Calculated properties

DFT (PBEsol) gives the band of the symmetric C-H stretch of CH3 bonded to O (one mode per cell) at the reacting site before the step OMe* → O* + CH3* (earlier: OMe is adsorbed alone) on bare Mo(110) (1.1 nm² cell) (remark: not checked against measurements) an IR intensity per cell with the field normal to the surface of 17 km/mol.

DFT (PBEsol) gives the band of the skeletal bend at CH bonded to two C and Ru (mixed with the bend of CH bonded to two C and Ru; skeletal bend at Ru bonded to five C and two O; one mode per cell) at the reacting site before the step O-H* + O-Ru(EtCp)* → (O)2Ru* + EtCpH (earlier: Ru(EtCp)(dmpd) binds at O-H and loses dmpd as Hdmpd; dmpd = 2,4-dimethylpentadienyl) on a-SiO₂ with 4.1 surface OH sites per nm² (1.5 nm² cell) (remark: not checked against measurements; one small patch, and a learned potential made the glass) an IR intensity per cell with the field normal to the surface of 0.1 km/mol.